Simulation summary

PBEsol gives Al1 As3 Ga4 N2 (R3m, no. 160) (uniaxially strained by -1% along [1-100]) an electronic DOS in a window of about ±0.2 eV centered on the Fermi energy of 0.071 states/eV per atom, an E_strained − E_unstrained of 0.553 meV/atom and a uniaxial stress (+ tensile, − compressive) of -1.027 GPa. As measured, Ti (P63/mmc) has a shear modulus of 43.8 GPa (293 K) and a Young's modulus of 106 GPa (tensile). PBEsol predicts that Ti (Fd-3m) has an electronic DOS in a window of about ±0.2 eV centered on the Fermi energy of 1.237 states/eV per atom, a spin polarisation in the vicinity of the Fermi level of -30.66 %, a Voigt–Reuss–Hill shear modulus of 39.14 GPa, a Young's modulus E in the Hill approximation of 104.2 GPa, an elastic tensor component C11 of 155.0 GPa and an elastic tensor component C12 of 76.47 GPa. HSE12s gives Al1 In1 P1 Sb1 (P2₁/m, no. 11) (ε_biax = +2% in the (001) plane) an electronic DOS in a window of about ±0.2 eV centered on the Fermi energy of 0.248 states/eV per atom and an average in-plane stress (tensile positive) of 1.546 GPa. HSE06 predicts that Ga1 In4 Ti5 (P4/mmm, no. 123) has an electronic DOS in a window of about ±0.2 eV centered on the Fermi energy of 0.400 states/eV per atom. HSE06 gives Cr3 Ta5 (P4/mmm, no. 123) an electronic DOS in a window of about ±0.2 eV centered on the Fermi energy of 0.862 states/eV per atom. HSE06 gives Co2Pt2Ni3 (C2/m) (remark: doubtful: it relaxed to a cell whose proportions differ from the given one's by over 8%) an electronic DOS in a window of about ±0.2 eV centered on the Fermi energy of 0.298 states/eV per atom, a spin polarisation in the vicinity of the Fermi level of -24.18 % and a largest local spin magnetic moment μ_spin of 2.342 Bohr magnetons. HISS+SOC gives Cu6 Pb1 (R-3m, no. 166) (remark: doubtful: it relaxed to a cell whose proportions differ from the given one's by over 8%) an electronic DOS in a window of about ±0.2 eV centered on the Fermi energy of 0.217 states/eV per atom. MN15-L gives A15 Nb₃Au an electronic DOS in a window of about ±0.2 eV centered on the Fermi energy of 1.372 states/eV per atom.